Calculations on an orthorhombic AlCo₆Mn₅(100) slab (space group Cmmm, orthorhombic) with r²SCAN yield a WF of 4.5 eV.
With r²SCAN, we obtain for SnVO4 (space group I41md) an E_f of -2.2 eV/atom.
Calculations on Ca3Ta5O15 (space group P4/mbm) with PBEsol+DMFT at 600 K, paramagnetic yield a DMFT mass renormalization of 1.08, a Sommerfeld parameter γ per f.u. in dynamical mean-field theory (DMFT) of 8.6 mJ/(mol K²), a DMFT local moment μ_loc (instantaneous) of 1.339 μ_B, a long-time μ_loc (DMFT) of 0.08 μ_B and a paramagnetic DMFT band gap of 0.0 eV.
With G0W0 with the Bethe-Salpeter equation (from r²SCAN), we obtain for orthorhombic GeSeS (space group I2₁2₁2₁, orthorhombic) (remark: estimated for the indirect exciton, with the direct one at 3.20 eV) a calculated G0W0+BSE optical gap of 3.05 eV.
With r²SCAN, we obtain for orthorhombic Ni₂SiP (space group Pmc2₁, orthorhombic) an E_f of -0.4 eV/atom.
Calculations on monoclinic Mg₃BO₅H₂F (space group P2₁/m, monoclinic) with r²SCAN+rVV10 yield a density of 2.86 g/cm^3, a decomposition energy ΔE_d (compound minus competing phases) of -3 meV atom⁻¹ and a cohesive energy of 5.26 eV/atom.
Calculations on an orthorhombic SnLa₃Si(110) slab (space group Cmmm, orthorhombic) with r²SCAN yield a γ_surf of 0.9 J m-2.
With DD-r²SCANH, we obtain for cubic NaPF₆ (sodium hexafluorophosphate) (space group Fm3̄m, cubic) a lowest direct band-to-band transition energy minus band gap in DD-r2SCANH of 0.00 eV.